DFT results

- BiTiBa2Se6 (space group #148): r2SCAN (remark: doubtful: the average over energy may be far from the value at the Fermi level itself, and can even change the other way) density of electronic states g(E) within roughly 0.2 eV on either side of the Fermi level 0.613 states/eV per atom
- Hg2ZrSb (space group #119), biaxially strained by -2.4% in the (001) plane: HSE06 density of electronic states g(E) within roughly 0.2 eV on either side of the Fermi level 0.327 states/eV per atom, average band velocity magnitude at E_F 6.374 10⁵ m/s, strain energy 14.33 meV per atom, average in-plane stress (tensile positive) -4.318 GPa
- Al3CoRh2Hf3 (space group #189): optB88-vdW density of electronic states g(E) within roughly 0.2 eV on either side of the Fermi level 0.678 states/eV per atom
- AlCuTi2 (space group #47): r2SCAN+rVV10 density of electronic states g(E) within roughly 0.2 eV on either side of the Fermi level 0.780 states/eV per atom